DFT (r2SCAN) gives orthorhombic Cu8Ag (space group No. 71) a V/N of 12.1 Å³/atom. r2SCAN+rVV10 predicts that monoclinic NaCeAuSe3 (space group No. 11) has a nearest-neighbour Au–Se distance of 2.53 Å, a nearest-neighbour Ce–Se distance of 2.83 Å and a nearest-neighbour Na–Se distance of 3.01 Å. r2SCAN+rVV10 gives rhombohedral Rb3Sc3USe8 (space group No. 166) a valence-band hole effective mass within the ab plane of 0.79 m₀ and a mh* along c of 21 m₀. DFT (r2SCAN) gives tetragonal LaHfPt (space group No. 129) a total DOS at the Fermi energy calculated with SOC of 0.77 per eV per atom and a SOC-corrected cohesive energy of 5.94 eV per atom.